| crystal | case | functional | net spin on the atom (in its Voronoi cell) [electrons] |
|---|---|---|---|
| cubic diamond (C) | pair made of substitutional Mg and a vacancy, charge -3, spin 1/2, about Ci symmetry, nucleus: C with 4 C at 1.53 to 1.55 Å, 2.42 Å from the atom with the most spin, mean of 2 alike | r2SCAN on HSE06 geometries | 0.015 |